Calculated properties

When C on O's site with added H near the interface of amorphous Al2O3 on amorphous InGaZn4O7 (0.3 Å into the amorphous Al2O3 from interface 1) is calculated with HSE06 hybrid DFT (remark: one site in one model; includes a wider rearrangement of the stack; its depth differs with its charge; the passivant doesn't stay bonded at the defect; an unsure charge correction; not checked against measurements), the H binding energy at fixed charge state q = +6 (free-atom reference, positive = bound) is 2.22 eV.
When the formation of [PtBr(H2O)3]⁺ from [Pt(H2O)4]²⁺ and Br⁻ in water with loss of H2O is calculated with DLPNO-CCSD(T)/CBS//B3LYP-D4 plus ωB97M-V/SMD solvation with no outer waters (remark: the same calculation in ωB97M-V/SMD missed its lab check; the method's mean absolute error on like measurements is 9.5 log units), the log₁₀ K_bind (25 °C) is 18.1.
When a Hf atom (in a molecule with no bond to the surface; bonded to 2 Cl and 10 C) of intact adsorbed HfCp2Cl2 on (101) surface of α-cristobalite SiO2 with a single-silanol density of 4.9 nm⁻² (surface coverage 0.61 nm⁻²) is calculated with r2SCAN ΔSCF on r2SCAN+rVV10 geometries (remark: its lab check passed, but had no case like this; its calibration, in a metal, may not carry over; less sure for a transition metal in a compound), the Hf 4f7/2 core ionization energy (relative to the vacuum level of the surface with no adsorbate, calibrated using one experimental peak) is 22.28 eV.
When the intermediate (INT) along the aqueous-phase pathway for Al–P bond breaking by the OH⁻ anion in the Al(OH)2(H2O)-PH2 cluster model of AlP (3 further explicit waters, etchant at 1 mol/L, hydrolysis; at this point: with the bond broken and no new group other than water on the metal) is calculated with B3LYP-D4/C-PCM, the Al–P distance to the leaving group is 4.132 Å.
We ran harmonic transition-state theory on rev-vdW-DF2 on the reaction Hf(MeCp)2(NH2)* → Hf(MeCp)(NH2)* + (MeCp)* on Hf/N-terminated HfN(100) (remark: this method missed its lab check on barriers; only an estimate, as no saddle converged) and found that its decadic logarithm of the forward rate coefficient in s⁻¹ at 200 °C is 11.6, its decadic logarithm of the forward rate coefficient in s⁻¹ at 300 °C is 12.0, its decadic logarithm of the forward rate coefficient in s⁻¹ at 400 °C is 12.2 and its log10 of the reverse rate constant in s⁻¹ at 300 °C, per site at unit coverages is 5.1.
When heavily Y-doped ZnO (P6₃mc) at a doping level of 5.9×10²⁰ cm⁻³ (1.39% of Zn replaced) (neutral dopants on a regular lattice, r2SCAN cell of the dopant-free crystal, SOC off) is calculated with TASK on r2SCAN geometries (remark: not checked against measurements), the number of free electrons per dopant atom is 1.
We ran a mean-field microkinetic model on RPBE//rev-vdW-DF2 (worse than guessing on published processes) on thermal ALD of TiSi on Si-terminated TiSi(210) (axes b < c < a) from Ti(N(CH3)2)3Cp, then Si2H6 (doses: 10 Pa for 2 s then 100 Pa for 10 s, with 5 s purges) (remark: this model missed its lab check; the model has no sink for the precursor's carbon, so any that stays limits growth; no growth of TiSi; that may be false, as this functional puts deposition too far uphill) and found that its net Si GPC at 400 °C is 0.00 atoms/nm² and its net Ti GPC at 400 °C is 0.00 atoms/nm².
We ran HISS on a tellurium substitutional on oxygen in corundum (Al2O3) (total magnetic moment 1 μB for q = +3 and 0 μB for q = +2, metastable configuration at q = +2) (remark: one charge is never the lowest (negative U)) and found that its ΔQ (+3/+2) is 3.25 amu^½ Å and its largest atom displacement on changing charge state, +3/+2 is 0.24 Å.
When an H atom (neighbours Ga at 1.53 Å (which has 3 O); nearest O at 2.36 and 2.53 Å) at an O vacancy with one H 3.9 Å away (charge -1; as H on metal; the missing O was bonded to 2 In and 1 Ga; the metals nearest to the vacant site are In at 1.6 Å, In at 2.0 Å, In at 2.9 Å, In at 3.5 Å and Ga at 3.5 Å) in InGaZnO4 (amorphous, low density, 5.24 g/cm³) is calculated with LAK on r2SCAN geometries (remark: such values missed their lab check, which had only other elements; a learned potential made the glass; metals trap two of the electrons, and in HSE06 such forms are almost never as stable as charge +1), the ²H NMR quadrupolar coupling parameter C_Q is 0.090 MHz and the electric field gradient asymmetry parameter is 0.10.
We ran transition-state theory with Eckart tunneling on r2SCAN-D4//ωB97X-D3(BJ) on the bimolecular gas-phase exchange TaBr5 + SiH(CH3)3 → TaHBr4 + SiBr(CH3)3 (remark: not checked against measurements) and found that its log10 k at 100 °C (high-pressure limit, k in cm³ molecule⁻¹ s⁻¹) is -22.2, its log10 k at 200 °C (high-pressure limit, k in cm³ molecule⁻¹ s⁻¹) is -20.7, its log10 k at 300 °C (high-pressure limit, k in cm³ molecule⁻¹ s⁻¹) is -19.7 and its log10 k at 400 °C (high-pressure limit, k in cm³ molecule⁻¹ s⁻¹) is -19.0.
We ran BEEF-vdW on rev-vdW-DF2 geometries on an ordered monolayer of the carboxylic acid C7H6O2 (R-COOH → RCOO* + ½ H2, R = phenyl) on pristine (0001) facet of Ti (packing density 3.85 molecules/nm², 2 per supercell) (remark: this kind of calculation missed its lab check; r2SCAN+rVV10's magnetism here may be an artefact; such changes were mostly too negative; a carboxylate has bent over, and binds through its carbon too; without spin, though the layer may be magnetic) and found that its work function shift relative to the uncoated surface is -1.24 eV.
We ran transition-state theory with Eckart tunneling on ωB97M-V//ωB97X-D3(BJ) on Ti(OH)3I + H2O → Ti(OH)4 + HI (gas-phase protonolysis) (remark: this method missed its lab check on rates) and found that its log10 k at 100 °C (high-pressure limit, k in cm³ molecule⁻¹ s⁻¹) is -15.8, its log10 k at 200 °C (high-pressure limit, k in cm³ molecule⁻¹ s⁻¹) is -15.4, its log10 k at 300 °C (high-pressure limit, k in cm³ molecule⁻¹ s⁻¹) is -15.0 and its log10 k at 400 °C (high-pressure limit, k in cm³ molecule⁻¹ s⁻¹) is -14.8.
When Ga_Zn-doped Zn2SnO4 (P4122) at 6.25% site fraction, 1.5×10²¹ Ga/cm³ (neutral dopant in a periodic supercell, site coordinated by 6 O, undoped r2SCAN lattice parameters, site symmetry 2, without SOC) is calculated with LAK on r2SCAN geometries (remark: not checked against measurements; another form is close in energy, and other methods may prefer it), the Fermi level position above the CBM (pristine host, same electron density, compensating jellium) is 1.366 eV.
When interstitial I in NiSi (Pnma) (another low site, I takes a site of Si and pushes that atom out, I next to 5 Ni and 4 Si, one Si atom moved from its own site to a site of Ni, host Ni displaced off the lattice sites, 0.26 Å from the nearest ideal Si site) is calculated with r2SCAN meta-GGA (remark: not checked against measurements; the lowest interstitial has a host atom off its site, which may take a high barrier to reach; the small cell strains the interstitial, raising its energy), the energy relative to r2SCAN's most stable site (I next to 5 Ni and 3 Si, one Si atom moved onto a site of Ni, host Ni displaced off the lattice sites), without zero-point energy is 0.10 eV.
When RuSi (Pm-3m, no. 221) (uniaxial tension along [100] superimposed on a constant hydrostatic tensile stress of 2 GPa, other stress components relaxed, stress and strain relative to the hydrostatic state) is calculated with r2SCAN meta-GGA (remark: past the first instability in r2SCAN), the minimum phonon frequency over q-points commensurate with a small supercell at a tensile strain of 8.8% (excluding acoustic modes at Γ, imaginary given as negative) is -1.18 THz.
We ran r2SCAN on r2SCAN+rVV10 geometries on an unsupported 6-cation-layer (001) slab cleaved from ferroelectric o-Hf0.5Zr0.5O2 (Pca21) (polar axis c, Hf and Zr in alternate planes, 1×2 cell, with 2 × (OH⁻ added on the positive face and H⁺ added on the negative face), doped with 1 N for O and 1 F for O per 53 Å² cell, dopants in the outermost cation layer at the polarization's positive face) (remark: not checked against measurements; includes a lasting rearrangement of the host; sensitive to the arrangement of H) and found that its ΔE_vac(doped) − ΔE_vac(undoped) with ΔE_vac taken as positive minus negative polar face is -0.52 eV.
We ran r2SCAN meta-GGA on a carbon interstitial in TaB2 (P6/mmm, no. 191) (additional low-lying site, C in 2-fold B coordination, offset by 1.03 Å from the nearest unrelaxed B position) (remark: the real crystal is probably full of vacancies, unlike this ideal one) and found that its q_Bader(C) is -2.24 e and its Bader atomic volume of carbon is 9.3 Å^3.
When a tantalum–yttrium defect pair (Ta_Zr–Y_Zr) in monoclinic ZrO2 (charge -1, spin 1/2, about C1 symmetry, nucleus: Zr with 7 O at 2.05 to 2.28 Å, 3.43 Å from the atom with the most spin) is calculated with DD-PBE0 on HSE06 geometries (remark: not checked against measurements), the ⁹¹Zr quadrupole coupling constant CQ is -23.4 MHz.
When Pt on C's site in C (Fd-3m) (charge +1, spin 1/2, about C3v symmetry, nucleus: Pt with 7 C at 1.86 to 2.52 Å, part of the defect, 1.86 Å from the atom with the most spin) is calculated with PBEsol on HSE06 geometries (remark: transition-metal guests' couplings missed their lab check; much of the isotropic part may be the PAW potential's error; the orbital term is left out, and may be large), the ¹⁹⁵Pt isotropic hyperfine constant is 170 MHz.
When vacancy-assisted niobium migration in Ti2CN (I41/amd, no. 141) (ordered-alloy cell, substitutional defect at Ti as a complex with a Ti monovacancy) is calculated with r2SCAN meta-GGA (remark: this method missed its lab check), the activation energy of diffusion at a fixed vacancy concentration is 4.53 eV.
We ran r2SCAN+rVV10 on an O atom (bonded to H and C, and to Zn of the surface; donating an H bond to F) of intact adsorbed iPrOH on fluorinated wurtzite ZnO(10-10) with 11.9 F per nm² (surface coverage 0.75 nm⁻²) (remark: the surface is metastable, as it has a lower form; a bond of the surface opens) and found that its interatomic distance between bonded O and H atoms is 0.98 Å, its interatomic distance between bonded O and C atoms is 1.47 Å, its oxygen–zinc bond distance to the surface is 1.98 Å, its r(H···F) as hydrogen-bond donor is 1.71 Å and its z − z(top heavy atom of the adsorbate-free surface) is 1.1 Å.
We ran r2SCAN meta-GGA on Hf at the Σ7 (321)/[-111] symmetric tilt GB in bcc Mo (substitutional at the most compressed Mo site, one solute per 0.93 nm²) (remark: this method missed its lab check) and found that its segregation energy ΔE_seg from a bulk Mo substitutional site (negative if bound) is 0.43 eV.
When gaseous TiC20H40O5 in the saturated vapor over solid Ti2(thd)2(OiPr)6 (molecular crystal, space group P-1, Z = 1 per primitive cell, hypothetical packing taken from the Hf analogue, ordered model of a disordered crystal) is calculated with r2SCAN+rVV10//rev-vdW-DF2 (remark: the same calculation in rev-vdW-DF2 missed its lab check on differences between like compounds; melting and decomposition are ignored; a very soft mode may overstate the entropy and pressure), the mole fraction at T(P_vap = 1 Torr) is 1.
We ran DD-PBE0 on HSE06 geometries on a boron–magnesium defect pair (B_Si–Mg_Si) in β-Si3N4 (charge -2, spin 1/2, about Cs symmetry, nucleus: Si with 4 N at 1.72 to 1.74 Å, 3.36 Å from the atom with the most spin, mean of 2 alike) (remark: the isotropic part lacks core polarization) and found that its ²⁹Si Fermi contact term is 1.81 MHz and its anisotropic ²⁹Si hyperfine constant b (A∥ = a + 2b) is -0.48 MHz.
When the dissociation of adsorbed Al(CH3)3Cl into adsorbed Al(CH3)3 and Cl on W(110) is calculated with rev-vdW-DF2 (remark: this method missed its lab check; a bond is so stretched that an adsorbate may be little more than its pieces; only an estimate, as no saddle converged; further bonds break past the saddle), the barrier height from the adsorbed reactant to the transition state is 0.24 eV.
When an O atom (bonded to 3 In and 1 Zn; 3.13 Å from the defect) at an O vacancy (charge 0; the missing O was bonded to 2 In and 1 Ga; nearest metals In at 1.4 Å, Ga at 1.8 Å, In at 2.9 Å, In at 3.3 Å and Zn at 3.5 Å) in amorphous In-Ga-Zn oxide (In:Ga:Zn = 3:1:1) is calculated with HSE06 on r2SCAN geometries (remark: such values missed their lab check; a learned potential made the glass; includes a lasting rearrangement of the glass), the oxygen-17 quadrupolar coupling C_Q is 2.71 MHz.
When Al3Hf (I4/mmm) (0.2 at.% excess Hf, D022 structure) is calculated with PBEsol + dilute-defect thermodynamics (remark: the same calculation in r2SCAN missed its lab check on diffusion in compounds; a lower path may exist), the effective diffusion activation energy parallel to c at 300 °C, divacancy mechanism, including formation and migration terms is 6.57 eV and the effective activation energy of Hf interstitial diffusion along the c axis at 300 °C (formation + migration) is 3.90 eV.
We ran PBEsol on r2SCAN geometries on vacancy-assisted iridium migration in TaC (Fm-3m, no. 225) (Ta-site species + V_Ta pair, chemical-potential range cut off by elemental precipitation or spontaneous vacancies, stability against other compounds not imposed) (remark: the same calculation in r2SCAN missed its lab check; diffusion in real samples may be far faster) and found that its Q with thermal equilibrium vacancies (Ta-rich limit) is 7.76 eV and its Q with thermal equilibrium vacancies (C-rich limit) is 7.33 eV.
We ran HISS on a gallium–vacancy defect pair (Ga_Al–V_N) in wurtzite AlN (P63mc, no. 186) (total magnetic moment 0 μB for q = -1 and 1 μB for q = -2, metastable configuration at q = -1) (remark: a lower electronic state was found; such values missed their lab check) and found that its FWHM at 0 K of the luminescence from hole capture by a centre of charge -2 is 0.48 eV.
We ran ωB97X-D3(BJ) on the encounter complex for gas-phase conversion of TaH2I3 and AlH3 into TaH3I2 and AlH2I by ligand exchange (singlet state) and found that its Al-I bond distance (bond that forms during the reaction) is 3.57 Å and its Mayer bond index of the Al-I bond that the reaction creates is 0.00.
When Mo substituting for Ti at the (131) twin boundary in C54 TiSi2 (substituting for Ti 3.2 Å from the boundary plane, one solute atom per 0.73 nm², with a the shortest axis and c the longest) is calculated with r2SCAN meta-GGA (remark: not checked against measurements), the E_seg relative to a substitutional site in bulk TiSi2 (negative if bound) is 0.19 eV.
When brittle cleavage parallel to the (11-20) crystallographic plane of Bi (R-3m, no. 166) (A7 phase, cleavage across the 2.27 Å interlayer gap) is calculated with r2SCAN meta-GGA, the rigid decohesion energy at an opening of 0.15 Å is 0.027 J/m2, the rigid decohesion energy at an opening of 0.3 Å is 0.097 J/m2, the rigid decohesion energy at an opening of 0.45 Å is 0.194 J/m2, the rigid decohesion energy at an opening of 0.6 Å is 0.306 J/m2, the rigid decohesion energy at an opening of 0.72 Å is 0.400 J/m2 and the rigid decohesion energy at an opening of 0.8 Å is 0.464 J/m2.